Calculated properties

1. cubic CsRbTe (F-43m): HSE06 computed minimum direct band gap 2.908 eV
2. ScGaTe3 (Cmc21): PET-OMat-S+D3(BJ) (machine-learned potential) (remark: without LO-TO splitting) maximum zone-center phonon frequency (no LO-TO splitting) 246 cm⁻¹
3. rhombohedral BaCu<sub>2</sub>Al (R-3m), +2.25% uniaxial strain along [0001], other dimensions held: PET-MAD-S 1.6 (machine-learned potential) (remark: doubtful: a control may not isolate what it is meant to, or may not be quite as described; without LO-TO splitting) maximum zone-center phonon frequency (no LO-TO splitting) 301 cm⁻¹
4. trigonal CaMg<sub>2</sub>Sb<sub>2</sub> (P-3m1), +3% biaxial strain in the (0001) plane, other dimensions held: PBEsol computed minimum direct band gap 0.948 eV
5. trigonal InGeSbS (P3m1), on the lattice of InGeAsS: HSE06+D3(BJ) computed minimum direct band gap 1.084 eV
6. tetragonal ZrRhAg<sub>2</sub> (I4/mmm): PBEsol (remark: without LO-TO splitting) maximum zone-center phonon frequency (no LO-TO splitting) 204 cm⁻¹
7. trigonal MgIr<sub>2</sub>Sn<sub>2</sub> (P-3m1), -0.75% biaxial strain in the (11-20) plane: PBEsol V/N 18 Å³/atom
8. rhombohedral KSr<sub>2</sub>O<sub>6</sub>I (R-3): HSE06 computed energy band gap 4.7 eV
9. tetragonal LaAu<sub>2</sub>Ga<sub>2</sub> (I4/mmm): r²SCAN (remark: without LO-TO splitting) maximum zone-center phonon frequency (no LO-TO splitting) 220 cm⁻¹
10. Cd2Hg2Se3Te (P3m1): HSE06 (remark: doubtful: the gap is so narrow that the bands may be inverted) CBM effective mass 0.04 m₀
11. rhombohedral Ag<sub>2</sub>SrCdCl<sub>6</sub> (R3): r²SCAN CBM effective mass 0.37 m₀
12. tetragonal BaMgAu<sub>2</sub>Sn (I-4m2): r²SCAN V/N 26 Å³/atom
13. tetragonal ZrSe (P4/nmm): GFN1-xTB (tight binding) (remark: doubtful: it relaxed to a cell whose proportions differ from the given one's by over 8%) DOS within ~0.2 eV of E<sub>F</sub> 5.054 states/eV per atom, average Fermi velocity 0.638 10⁵ m/s
14. hexagonal ordered In<sub>0.25</sub>Al<sub>0.75</sub>Te (P6<sub>3</sub>mc): rVV10 bulk modulus B<sub>0</sub> 25 GPa
15. brookite titanium(IV) oxide (Pbca), +1.6% uniaxial strain along [001]: PBEsol total (electronic + ionic) dielectric constant 66; vs lab value: unstrained TiO2 (brookite, Pbca): static permittivity 78
16. trigonal RbCdLaF<sub>6</sub> (P312): TM (remark: doubtful: it includes the strain energy of another functional's geometry) ΔH<sub>f</sub> -3.2 eV atom⁻¹
17. monoclinic K<sub>2</sub>MgZn<sub>2</sub>Se<sub>4</sub> (C2/m): r²SCAN mean K–neighbor distance (14 nearest neighbors) 3.650 Å
18. tetragonal Li<sub>4</sub>IrCu (I422): LDA DOS within ~0.2 eV of E<sub>F</sub> 0.251 states/eV per atom
19. monoclinic Nb<sub>2</sub>TaVC<sub>2</sub> (Cm): r2SCAN+SOC ΔH<sub>f</sub> -0.6 eV atom⁻¹
20. tetragonal IrPtSn<sub>4</sub> (P4/mmm): HSE06 (remark: doubtful) energy of mixing ΔE<sub>mix</sub> (reference states: PtSn<sub>2</sub> and IrSn<sub>2</sub>, both in space group Fm-3m) -36.59 meV atom⁻¹
21. cubic LaAl (Pm-3m): r²SCAN bulk modulus B<sub>0</sub> 52 GPa
22. Hf2ZrZn3Al6 (C2/m): PBEsol DOS within ~0.4 eV of E<sub>F</sub> 0.270 states/eV per atom, G<sub>H</sub> 83.74 GPa, Hill-averaged Young's modulus 201.8 GPa, maximum phonon frequency at Γ (simulation cell) 354.1 cm⁻¹, energy of mixing ΔE<sub>mix</sub> (reference states: HfZnAl<sub>2</sub> and ZrZnAl<sub>2</sub>, both in space group P4/mmm) 0.029 meV atom⁻¹, Poisson's ratio ν<sub>H</sub> in the Hill approximation 0.205
23. tetragonal Sr<sub>2</sub>CaSbBr<sub>3</sub> (P4/mmm): HSE06 computed energy band gap 2.2 eV
24. trigonal GaAl<sub>2</sub>N<sub>3</sub> (P3m1), -2% biaxial strain in the (0001) plane: MS-PBEl E<sub>strain</sub> 14.66 meV atom⁻¹, average in-plane stress (σ<sub>xx</sub> + σ<sub>yy</sub>)/2 (tensile > 0) -10.59 GPa